a mean-field microkinetic model on optB88-vdW//rev-vdW-DF2 (worse than guessing on published processes) predicts that thermal ALD of CoSi2 on Co/Si-terminated CoSi2(110) from Co(Me-amd)2, then Si2H6 (doses: 10 Pa for 2 s then 100 Pa for 10 s, with 5 s purges, Me-amd: N,N'-dimethylacetamidinate) (remark: this model missed its lab check; the model has no sink for the precursor's carbon, so any that stays limits growth; no growth of CoSi2, with solid C favoured; that may be false, as this functional puts deposition too far uphill) has a net Co growth per cycle (400 °C) of 0.00 atoms/nm² and a net Si growth per cycle (400 °C) of 0.00 atoms/nm².